Calculated properties

[DFT (PBEsol)] Na3AgAu2F6 (C2/m, monoclinic): average distance from Ag to its 2 nearest neighbors = 2.083 Å, average distance from Au to its 2 nearest neighbors = 2.003 Å
[HSE06 hybrid DFT] Ag2InAlS2Se2 (C2): average distance from Ag to its 2 nearest neighbors = 2.586 Å